formula; space group; method; net magnetic moment [μB/atom]
Mn3Ba4O10; Cmce; r2SCAN+U; 0.00